DFT results

RbZn2BO3Br2 (space group R32), neutral Zn-on-Br antisite, 36-atom cell by r2SCAN+D3(BJ)-ATM => total magnetic moment per cell 1 Bohr magnetons, maximum site-projected spin moment 0.148 Bohr magnetons
Mn2Ba2As2O (space group C2/m), Cl substitutional on O (ClO), 1 in 4 by r2SCAN+rVV10 (remark: doubtful) => total magnetic moment per cell 0.002 Bohr magnetons, maximum site-projected spin moment 4.012 Bohr magnetons
ThNa2F6 (space group P321), S substitutional on F (SF) (3-fold site), 1 in 18 by rMS-RPBEl => total magnetic moment per cell 1 Bohr magnetons, maximum site-projected spin moment 0.519 Bohr magnetons
KNbO3 (space group Amm2), Ge substituting for Nb, 1 in 8 by r2SCAN+D3(BJ) (remark: doubtful) => total magnetic moment per cell 1 Bohr magnetons